formula & system & method & remark & result \\
\hline
La in place of Si in the a-SiO$_{2}$ stack between Ru(0001) electrodes, with an added 1.1 O/nm² & distance to the outermost electrode plane 9.6 Å, interface 1, in am-SiO$_{2}$, coordination 4 O, sheet density 10.5×10¹³ cm⁻² & LAK & one site in one model & charge state at the electrode Fermi level -1 e; Bader electron transfer from the defect to the electrode -0.54; Bader partial charge of La 2.18 e \\
Al on Zr's site in a stack of monoclinic ZrO$_{2}$(010) between TiN(001) electrodes with 5.5 more O per nm² & N = 9.2×10¹³ cm⁻², m-ZrO$_{2}$ site coordinated to 7 O, 10.8 Å from the electrode's outermost plane at interface 1 & DFT-r2SCAN & one site in one model & charge state at the electrode Fermi level -1 e; Bader electron transfer from the defect to the electrode -0.36; Bader partial charge of Al 2.60 e; distance from the Al atom to its nearest bonded neighbour, O 1.86 Å \\
single missing O atom in a stack of monoclinic HfO$_{2}$(010) between two TiN(001) electrodes with 3.7 further O atoms per nm² & N = 9.4×10¹³ cm⁻², m-HfO$_{2}$ site coordinated to 4 Hf, 9.6 Å from the electrode's outermost plane at interface 2 & LAK & one site in one model; another charge is nearly as low & charge state at the electrode Fermi level 0.00 e; Bader electron transfer from the defect to the electrode -0.01 \\
La in place of Al in the a-Al$_{2}$O$_{3}$ stack between Mo(110) electrodes, with an added 6.2 O/nm² & distance to the outermost electrode plane 9.1 Å, interface 2, in am-Al$_{2}$O$_{3}$, coordination 4 O, sheet density 8.9×10¹³ cm⁻² & LAK & one site in one model; the defect moves or rebonds away from this site & charge state at the electrode Fermi level 0.00 e; Bader electron transfer from the defect to the electrode 0.03; Bader partial charge of La 2.16 e \\
oxygen vacancy in Ru(0001)/a-Al$_{2}$O$_{3}$/Ru(0001) stack & distance to the outermost electrode plane 9.4 Å, interface 1, in am-Al$_{2}$O$_{3}$, coordination 4 Al, sheet density 10.5×10¹³ cm⁻² & DFT-r2SCAN & one site in one model & charge state at the electrode Fermi level 2 e; Bader electron transfer from the defect to the electrode 1.01; shortest Al-Al distance across the vacancy 2.92 Å \\
interstitial hydrogen in an amorphous Al$_{2}$O$_{3}$ stack between TiN(001) electrodes, enriched by 5.2 O per nm² & site 8.4 Å from the electrode's outer plane (interface 1, in a-Al$_{2}$O$_{3}$), 8.6×10¹³ /cm² & DFT-HSE06 & one site in one model & charge state at the electrode Fermi level 1 e; Bader electron transfer from the defect to the electrode 0.38; distance from the H atom to its nearest bonded neighbour, O 0.980 Å; Bader partial charge of H 0.63 e \\
O vacancy in an Mo(110)-electrode stack of (010) m-HfO$_{2}$ holding 5.6 more O per nm² & N = 9.4×10¹³ cm⁻², m-HfO$_{2}$ site coordinated to 4 Hf, 6.9 Å from the electrode's outermost plane at interface 2 & DFT-r2SCAN & one site in one model & charge state at the electrode Fermi level 0.00 e; Bader electron transfer from the defect to the electrode 0.00; shortest Hf-Hf distance across the vacancy 3.36 Å \\
substitutional fluorine defect (F_O) in a junction of orthorhombic Hf$_{0.5}$Zr$_{0.5}$O$_{2}$ between two W(001) slabs & in o-Hf$_{0.5}$Zr$_{0.5}$O$_{2}$, 9.0 Å from the electrode surface plane at interface 2, 1 Hf + 2 Zr site coordination, areal density 7.5×10¹³ cm⁻² & DFT-HSE06 & one site in one model & charge state at the electrode Fermi level 1 e; Bader electron transfer from the defect to the electrode 0.24; distance from the F atom to its nearest bonded neighbour, Zr 2.17 Å; Bader partial charge of F -0.82 e \\
interstitial O in a stack of amorphous HfO2 between Pt(111) electrodes & 9.3 Å from the electrode's outer plane at interface 2, in the amorphous HfO2, 9.9×10¹³ per cm² & LAK & one site in one model; the defect moves or rebonds away from this site; includes another atom's leaving its site; the charge is unsure; run without spin & charge state at the electrode Fermi level -2 e \\
F on O's site in a stack of amorphous Al2O3 between W(110) electrodes with 6.2 more O per nm² & 8.6 Å from the electrode's outer plane at interface 1, in the amorphous Al2O3, at a site bonded to 3 Al, 8.8×10¹³ per cm² & LAK & one site in one model & charge state at the electrode Fermi level 1 e \\
vacancy on an O site in an W(110)/a-HfO$_{2}$/W(110) stack enriched by 6.2 O atoms per square nanometre & distance to the outermost electrode plane 5.7 Å, interface 1, in am-HfO$_{2}$, coordination 4 Hf, sheet density 8.8×10¹³ cm⁻² & LAK & one site in one model; includes another atom's leaving its site; the charge is unsure & charge state at the electrode Fermi level 2 e \\
V_O in a monoclinic-HfO$_{2}$(001) stack between TaC(001) electrodes & N = 7.5×10¹³ cm⁻², m-HfO$_{2}$ site coordinated to 3 Hf, 6.3 Å from the electrode's outermost plane at interface 2 & DFT-r2SCAN & one site in one model & charge state at the electrode Fermi level 0.00 e; Bader electron transfer from the defect to the electrode 0.00; shortest Hf-Hf distance across the vacancy 3.31 Å \\